Simulation summary

PBEsol (partly with r2SCAN force constants) + T-matrix and Boltzmann transport run on zinc indium gallium oxide (ZnInGaO4) in R3m, point defect Mn_Zn, ordered model, q = +1, spin moment 4 μB, without phonon-carrier scattering, n_def = 1×10²⁰ cm⁻³ (remark: the same calculation in r2SCAN missed its lab check on dopants that give free carriers; the defect's scattering is probably a little low; leaves out scattering by the defect's spin or reorientation; the real, disordered material conducts heat much less well) finished: lattice thermal conductivity perpendicular to the c axis at 300 K = 22.7 W/(m·K), phonon thermal conductivity parallel to the c-axis at T = 300 K = 15.8 W/(m·K)
HSE06 (partly with r2SCAN force constants) + T-matrix and Boltzmann transport run on β-Ga2O3, point defect Pd_Ga, defect density 1e20 cm⁻³, oct. Ga site, defect charge +1, no ph-e scattering, b < c < a setting (remark: the same calculation in r2SCAN missed its lab check on dopants that give free carriers; the defect's scattering is probably a little low) finished: lattice thermal conductivity along the a axis at 300 K = 11.8 W/(m·K), lattice thermal conductivity along the b axis at 300 K = 18.8 W/(m·K), κph (⊥ ab, T = 300 K) = 15.8 W/(m·K)